Cu4Al in P213, r2SCAN structure; r2SCAN; ρ₀ × λ, isotropic constant electron mean free path 17.8 ×10⁻¹⁶ Ω m²
non-crystalline Ta₂O₅ with 4.7 surface OH groups per square nanometer, reaction O-H* + HfCl4 → O-HfCl3* + HCl at a full inhibitor layer of (dimethylamino)trimethylsilane (bound by SiMe3(NMe2) + H* → SiC3H9* + C2H7N; 3.9 per nm²), 1.27 nm² supercell, gas pressure 10 Pa; transition-state theory on HSE06-D3(BJ)//r²SCAN+rVV10 (remark: not checked against measurements; a higher saddle may lie on the way; an unconfirmed saddle; one patch of a glass that a learned potential made; the slab has a lower form; with estimated vibrations); log k (base 10, k in s⁻¹) for the surface reaction from the adsorbed state at 250 °C -15.7
the reaction SiI* → I* + Si* on Si-terminated ZrSi2(021) (axes c < a < b); rev-vdW-DF2 (remark: this method missed its lab check); activation energy from the adsorbed reactant 0.35 eV
aqueous cleavage of the Si-N bond of Si(NHSiH3)3-NH2 (a cluster model of silicon nitride) by HO2⁻ (keeping its O-O bond), 3 added explicit waters, c(etchant) = 1 mol/L, along the associative path; LC-ωPBE-D3(BJ)/SMD//B3LYP-D4 (remark: this method missed its lab check; the change with temperature is unreliable; ωB97M-V's Si-N barriers are far below those from measured etch rates); per-bond log10 TST rate (rate in s⁻¹) for 1 M etchant at T = 80 °C 3.0
In-Ga-Zn oxide (amorphous, 2:1:3 metal atomic ratio), O atom (bonded to 1 In, 1 Ga and 2 Zn; 3.45 Å from the defect) at interstitial H (charge -1; as a hydroxyl; nearest metals Zn at 2.4 Å, Zn at 2.6 Å, In at 2.7 Å, In at 2.7 Å and Zn at 2.8 Å); LAK on r²SCAN geometries (remark: such values missed their lab check; a learned potential made the glass; it may ionize in a larger cell; metals trap two of the electrons, and in HSE06 such forms are almost never as stable as charge +1; includes a lasting rearrangement of the glass); ¹⁷O quadrupole coupling C_Q (eQV_zz/h) 3.40 MHz
bare (111) face of copper, reaction HfCp(NMe2)3 → C11H22HfN3* + H* (by C-H scission; HfCp(NMe2)3 = (cyclopentadienyl)tris(dimethylamido)hafnium) at a full inhibitor layer of methanesulfonic acid (bound by MeSO3H → CH3SO3* + ½ H2; 5.4 per nm²), lateral cell area: 1.48 nm²; r²SCAN+rVV10 (remark: a spectator ligand has slipped on or left its metal; an unconfirmed saddle; the inhibitors move aside, over an unknown barrier; the reference layer relaxed to a lower form); atoms-in-molecules (AIM) charge of the reacting Cu atom at the transition state 0.07 e; atoms-in-molecules (AIM) charge of the reacting C atom at the transition state 0.56 e; atoms-in-molecules (AIM) charge of the reacting H atom at the transition state -0.11 e
an isolated pair of neutral Cr and Tc atoms, lowest electronic state found, relative to the separate atoms; scalar-relativistic LDA (remark: not checked against measurements); V(r = 1.2 Å) 26.40 eV; V(r = 1.3 Å) 11.80 eV; V(r = 1.4 Å) 3.328 eV; V(r = 1.5 Å) -1.332 eV; V(r = 1.6 Å) -3.628 eV; V(r = 1.8 Å) -4.650 eV
alpha-quartz SiO2 in P3221, As on Si's site next to Ge on Si's site, charge -1, atom: Ge with 4 O at 1.72 to 1.75 Å, part of the defect; PBEsol ΔSCF on r²SCAN geometries (remark: such values missed their lab check); Ge 2p BE shift referenced to the germanium-on-silicon defect with charge 0 -1.16 eV
gas-phase dissociative ionization e⁻ + SnMeF2 → SnMeF⁺ + F + 2 e⁻; CCSD(T)//ωB97X-D3(BJ) (remark: not checked against measurements); minimum energy thermochemically required for the reaction at 0 K 12.28 eV
InSb in F-43m, Ge on In's site at the intrinsic stacking fault on (111), charge +1; r²SCAN (VASP) (remark: not checked against measurements; uncertain by about 0.005 eV from the potential step across the fault); dopant segregation energy at the site closest to the fault plane, taken from the side of the polar fault with the lower dopant energy, negative values meaning segregation is favored 0.013 eV; dopant segregation energy at the most favorable site near the fault, taken from the side of the polar fault with the lower dopant energy, negative values meaning segregation is favored 0.006 eV
ZrIr in No. 63, monocrystalline with (110) top facet, current flow in the plane of that facet and normal to [001], zero surface specularity; r²SCAN + a Boltzmann size-effect model (remark: not checked against measurements; its bulk resistivity comes from a calculation that missed its lab check); 295 K resistivity of a square nanowire, 5 nm × 5 nm cross-section 155 micro-ohm cm; 295 K resistivity of a square nanowire, 10 nm × 10 nm cross-section 98.6 micro-ohm cm; 295 K resistivity of a square nanowire, 20 nm × 20 nm cross-section 69.5 micro-ohm cm
non-crystalline InGaZnO₄ carrying 6.9 OH per nm² of surface, surface In atom (bonded to 4 O, and to Cl of the adsorbate; 1.4 Å below the adsorbate-free surface's top heavy atom) beside intact adsorbed InCl3, coverage 0.86 × 10¹⁴ cm⁻²; r²SCAN ΔSCF on r²SCAN+rVV10 geometries (remark: its lab check passed, but had no case like this; one small patch, and a learned potential made the glass; the surface is metastable, as it has a lower form; partly dissociated, with a bond stretched by over 18%; a bond of the surface opens); In 3d5/2 relative binding energy (substrate line set to zero) 0.78 eV; initial-state term of ΔE_B(In 3d5/2) relative to the substrate line 0.58 eV; ΔBE_final(In 3d5/2) vs. substrate peak 0.20 eV